Computed values

ZrC (zirconium carbide) (space group Fm-3m, #225), vacancy-mediated Sn diffusion, Zr-site substitutional–vacancy pair, vacancy also on the Zr site by RPBE on r2SCAN geometries (remark: not checked against measurements; a lower path may be missing; activation energies built on it missed their lab check) → migration barrier in all three dimensions 5.52 eV, highest saddle-point energy for solute jumps, relative to the most stable solute–vacancy pair 3.88 eV
beta-silicon nitride, Rh(i) defect, charge -2, spin 1/2, about C3h symmetry, nucleus: Si with 4 N at 1.72 to 1.74 Å, 6.05 Å from the atom with the most spin, mean of 6 alike by HSE06 (remark: this charge is never the stable one; the isotropic part lacks core polarization) → weakest principal silicon-29 hyperfine coupling -2.75 MHz, median-magnitude eigenvalue of A(²⁹Si) -2.78 MHz, largest-magnitude principal component of A(²⁹Si) -2.91 MHz
HfZrO4 (HZO) (space group Pc, #7), Va(O)–Va(O) complex, first O site with 2 Hf and 1 Zr neighbours (average 2.11 Å), second O site with 2 Hf and 2 Zr neighbours (average 2.19 Å), total moment 0 μB in the -2 charge state and 1 μB in the -3 state by r2SCAN (remark: one charge is never the lowest (negative U); one charge would lose its carrier to a band) → generalised configuration coordinate offset ΔQ between the -2 and -3 charge states 2.44 amu^½ Å, max. atomic displacement, -2/-3 0.14 angstrom
[NbO(H3SiO4)(OH)2(H2O)2](aq) + H4SiO4(aq) = [NbO(H3SiO4)2(OH)(H2O)2](aq) + H2O, ligand, in any protonation state: silicate by PBE0-D3(BJ)/SMD//B3LYP-D4 with 12 explicit outer waters (remark: not checked against measurements, and ωB97M-V/SMD's mean absolute error on binding constants is 2.5 log units) → log K value for the reaction at 25 °C 3.4
bare α-Al2O3(0001), reaction SiH(NMe2)3 → SiH(NMe2)2* + NMe2* (dissociative adsorption), calculated in a cell of 1.37 square nanometers by r2SCAN+rVV10 (remark: charges from the smooth valence density) → net Bader charge of the reacting O at the TS -1.61 e, net Bader charge of the reacting Al at the TS 2.46 e, net Bader charge of the reacting Si at the TS 2.88 e, net Bader charge of the reacting N at the TS -1.55 e
amorphous In-Ga oxide (In:Ga = 1:5), O atom (bonded to 1 In and 2 Ga; 3.70 Å from the defect) at an O vacancy holding two H (charge 0; as two H on metals; the missing O was bonded to 1 In and 2 Ga; nearest metals Ga at 2.0 Å, In at 2.0 Å, Ga at 2.4 Å, Ga at 3.0 Å and Ga at 3.2 Å) by HSE06 on r2SCAN geometries (remark: such values missed their lab check; a learned potential made the glass) → nuclear quadrupole coupling constant C_Q of ¹⁷O 5.36 MHz
amorphous InGaO_x (In/Ga = 1/1), O atom (bonded to 3 In; 2.55 Å from the defect) at an O vacancy holding one H (charge -1; as H on metal; the missing O was bonded to 1 In and 2 Ga; nearest metals Ga at 1.6 Å, Ga at 1.6 Å, In at 2.3 Å, In at 3.4 Å and Ga at 3.6 Å) by r2SCAN (remark: not checked against measurements; a learned potential made the glass; metals trap two of the electrons, and in HSE06 such forms are almost never as stable as charge +1; without the cell's charged background, about 0.2 eV higher per unit of positive charge; with the core hole its sign may differ) → initial-state ΔBE(O 1s) vs. the O mean in the defect-free film -0.61 eV, initial-state contribution to the O 1s binding energy shift, referenced to the same atom with no defect present -0.24 eV
amorphous InGaZnO_x (In/Ga/Zn molar ratio 4/1/1), O atom (neighbours In at 2.06 Å (which has 5 O), In at 2.10 Å (6 O), In at 2.15 Å (6 O), In at 2.23 Å (5 O)), undefected host, quenched structure no. 6, broadening width 1 eV, energies corrected to reproduce the experimental peak in ZnO by LAK with a full core hole on r2SCAN geometries (remark: not checked against measurements; a learned potential made the glass) → σ_peak (O K-edge absorption, 1st of 3 peaks) 1.03 Mb, O K-edge absorption cross section at the 2nd of 3 peaks 0.88 Mb, photoabsorption cross-section σ at the 3rd of 3 O K-edge peaks 0.32 Mb
amorphous In-Ga-Zn oxide (In:Ga:Zn = 5:1:3), O atom (bonded to 1 In, 2 Ga and 1 Zn; 3.72 Å from the defect) at interstitial H (charge +1; as a hydroxyl; nearest metals Zn at 2.4 Å, Zn at 2.5 Å, Zn at 2.5 Å, In at 2.6 Å and In at 2.7 Å) by HSE06 on r2SCAN geometries (remark: such values missed their lab check; a learned potential made the glass; the structure isn't a minimum in HSE06; includes a lasting rearrangement of the glass; the sign means little, as η is near 1) → nuclear quadrupole coupling constant C_Q of ¹⁷O 1.25 MHz
alpha-Ga2O3 (space group R-3c), Ir on Ga's site by r2SCAN with HSE06 band edges → maximum stable charge state, q_max 3 e, lowest thermodynamically stable charge state 0.00 e
Al(CH3)2–Cl bond-breaking step Al(CH3)2Cl* → Al(CH3)2* + Cl* on Al-terminated RuAl(100) with 6.5 CH3 nm⁻² preadsorbed, 1.07 nm² of surface per periodic cell by harmonic transition-state theory on rev-vdW-DF2 (remark: this method missed its lab check on clean surfaces' barriers; an adsorbed state may be short-lived; the saddle has no imaginary mode on a rigid slab; the layer rearranges into a higher form than its reference, and a lower one may exist; may be too fast, as any rise to the separated fragments isn't counted) → log10(k_f/s⁻¹) at 200 °C -2.1, log10(k_f/s⁻¹) at 300 °C -0.1, log10(k_f/s⁻¹) at 400 °C 1.3
Si(100)-(2×1), with one H on each dimer atom, band of the umbrella of CH3 bonded to C (one mode per cell) at the reacting site after the step Si-H* + Si(nPr)Cl3 → Si-Si(nPr)Cl2* + HCl, 1.2 nm² cell by r2SCAN+rVV10 (remark: not checked against measurements; the product may have lower forms) → out-of-plane IR intensity per cell 2.4 km/mol
Mo(acac)3 on the Si-covered Mo(110) surface (Si coverage 11.4 nm⁻²), 1.75 nm² cell, acac: acetylacetonate by RPBE//rev-vdW-DF2 (remark: the same calculation in rev-vdW-DF2 missed its lab check on clean surfaces) → chemisorption or physisorption energy (negative if bound) 1.00 eV
one H2S molecule on freestanding 1H-MoS2 monolayer with a one-ring vacancy cluster of three Mo and three S atomic columns, bond-broken, chemisorbed state by RPBE-D3(0) on r2SCAN+rVV10 geometries (remark: one such state, which may not be the lowest) → magnitude of the largest atomic moment opposing the main one, in its PAW sphere 1.31 Bohr magnetons, magnitude of the largest atomic moment in its PAW sphere 1.32 Bohr magnetons
aminated monoclinic HfO2(001), with 3.8 bridging NH2 and 3.8 bridging OH per nm², band of the Mo-Cl stretch of Cl bonded to Mo (mixed with the skeletal bend at Hf bonded to N and six O; one mode per cell) at the reacting site after the step N-H* + MoO2Cl2 → N-MoO2Cl* + HCl, 1.1 nm² cell by rev-vdW-DF2 (remark: such values missed their lab check in r2SCAN+rVV10; the product may have lower forms; less sure, as it couples to atoms that were held) → harmonic frequency 321 cm^-1
(NH2 + H)/AlN(10-10) at a coverage of one NH2 on each surface Al and one H on each surface N, reaction N-H* + Ti(OiPr)4 → N-Ti(OiPr)3* + iPrOH (first ligand exchange), calculated in a cell of 0.93 square nanometers by HSE06-D3(BJ)//r2SCAN+rVV10 (remark: not checked against measurements) → energy change on reactant adsorption (adsorbed minus separated) -1.31 eV, net energy change from isolated reactants to isolated products -0.24 eV, E_rxn at the preferred site among those considered (non-interacting reactants to non-interacting products) -0.45 eV, relative energy of the adsorbed product state before desorption (separated reactants = 0) -0.72 eV, energy of desorption of the volatile reaction product 0.48 eV
amorphous In-Ga oxide (In:Ga = 3:1), O atom (bonded to 2 In and 1 Ga; 3.35 Å from the defect) at an O vacancy (charge 0; the missing O was bonded to 3 In and 1 Ga; nearest metals In at 1.7 Å, In at 2.0 Å, Ga at 2.4 Å, In at 2.7 Å and In at 3.6 Å) by LAK on r2SCAN geometries (remark: such values missed their lab check; a learned potential made the glass) → nuclear quadrupole coupling constant C_Q of ¹⁷O 4.32 MHz
the gas-phase protolysis TiBr4 + PH3 → Ti(PH2)Br3 + HBr by transition-state theory with Eckart tunneling on PBE0-D3(BJ)//ωB97X-D3(BJ) (remark: the same calculation in ωB97M-V missed its lab check on rates) → common logarithm of the high-pressure limiting rate coefficient in cm³ molecule⁻¹ s⁻¹ at 100 °C -31.1, common logarithm of the high-pressure limiting rate coefficient in cm³ molecule⁻¹ s⁻¹ at 200 °C -27.2, common logarithm of the high-pressure limiting rate coefficient in cm³ molecule⁻¹ s⁻¹ at 300 °C -24.6, common logarithm of the high-pressure limiting rate coefficient in cm³ molecule⁻¹ s⁻¹ at 400 °C -22.7
one H adatom on the clean monoclinic ZrO2(-111) surface by rev-vdW-DF2 (remark: the same calculation in r2SCAN+rVV10 missed its lab check on barriers; it may desorb before it hops) → surface migration energy by the hopping mechanism, easiest direction 1.687 eV
amorphous GaZnO_x (Ga/Zn = 1/1), O atom (bonded to 2 Ga and 1 Zn; 2.69 Å from the defect) at interstitial H (charge +1; as a hydroxyl; nearest metals Zn at 2.2 Å, Ga at 2.3 Å, Zn at 2.4 Å, Zn at 2.6 Å and Ga at 2.6 Å) by LAK on r2SCAN geometries (remark: such values missed their lab check; a learned potential made the glass) → nuclear quadrupole coupling constant C_Q of ¹⁷O 5.82 MHz
CH3CHCH* on Al-terminated NiAl(100) by rev-vdW-DF2 (remark: this method missed its lab check) → formation energy w.r.t. CH4(g) + H2(g) 1.75 eV
PdSi (palladium monosilicide) (space group Pnma, #62), single additional Si atom, occupying a Pd site after displacing its Pd atom by PBEsol + dilute-defect thermodynamics (remark: not checked against measurements) → E_f,eff (low T, stoichiometric composition) 2.70 eV
gas-phase abstraction Cu(P(CH3)3)Cp + NH2 → Cu(P(CH2)(CH3)2)Cp + NH3 by ωB97M-V//ωB97X-D3(BJ) (remark: this method missed its lab check on transition metals' reaction enthalpies) → enthalpy change of the reaction at 298 K -25.5 kJ/mol, reaction Gibbs free energy (T = 100 °C, p = 1 bar) -30.3 kJ/mol, reaction Gibbs free energy (T = 200 °C, p = 1 bar) -31.7 kJ/mol, reaction Gibbs free energy (T = 300 °C, p = 1 bar) -33.1 kJ/mol, reaction Gibbs free energy (T = 400 °C, p = 1 bar) -34.5 kJ/mol
CH3NH(a) → CH2NH(a) + H(a) on the Pt(111) facet by rev-vdW-DF2 (remark: this method missed its lab check) → forward barrier E_a,fwd, referenced to the adsorbed reactant 0.62 eV